| Formula | Symmetry | Case | measured | Functional | Computed band gap [eV] |
|---|---|---|---|---|---|
| Y₂Si₂O₇ | P2/c | - | - | r²SCAN+rVV10 | 5.8 |
| CsKO | P2₁3 | - | - | HSE06 hybrid DFT | 2.6 |
| ZnPtO3 | R-3 | - | - | HSE06 hybrid DFT | 3.3 |
| Ca3Ga4O9 | Cmm2 | - | - | HSE06 hybrid DFT | 4.4 |
| SrZn₁₅SeS₁₅ | Pmn2₁ | - | - | r²SCANh | 3.3 |
| AlN | F-43m | - | band gap = 5.34 eV (zinc blende, indirect) | HSE06 hybrid DFT | 4.5 |
| Y₃Al₂B₃O₁₂ | Ia-3d | - | - | HSE06 hybrid DFT | 4.6 |
| Li₃InO₃ | P1 | - | - | r²SCAN+rVV10 | 3.8 |
| Zn₃In₂GaAs₃Te₃ | Pmm2 | - | - | G0W0 with spin-orbit coupling | 1.2 |
| KAlF₄ | P4/mbm | - | - | GW (G₀W₀@r²SCAN) | 12.5 |
| Ba₄PbZn₂Ge₃O₁₄ | P2₁ | - | - | r2SCAN meta-GGA | 2.4 |
| CoWN2 | P63/mmc | - | - | HSE06 hybrid DFT | 0.6 |
| Ca2SnO4 | Pbam | - | band gap = 5.05 eV | HSE06 hybrid DFT | 4.5 |
| Zn₁₆SiTe₁₅ | I-43m | - | - | r²SCANh | 0.0 |
| Rb₂CdO₂ | P2₁/c | - | - | r2SCAN meta-GGA | 0.8 |
| B₂O₃ | P-6 | spin-restricted | B2O3 (phase not stated): band gap = 9.0 eV | r2SCAN meta-GGA | 6.6 |
| SrO₂ | C2/c | - | - | HSE06 hybrid DFT | 5.2 |
| Zr₃Al₃C₅ | P6₃/mmc | - | band gap = 0 eV (metallic, no gap) | HSE06 hybrid DFT | 0.0 |
| K4AlSe3 | C2/m | - | - | HSE06 hybrid DFT | 2.6 |
| CdBe₃Se₄ | P2₁ | - | - | HSEsol | 3.7 |
| K15NaZn8Ge8O31(O2) | P1 | - | - | HSE06 hybrid DFT | 4.6 |
| Ba₆CaZr(BO₃)₆ | R-3 | - | - | HSE06 hybrid DFT | 6.0 |
| Cu₂Si₂O₅ | P2/c | - | - | r²SCAN+U+rVV10 | 2.8 |
| LiNi₅Sn₃ | P6₃/mcm | - | - | r2SCAN meta-GGA | 0.0 |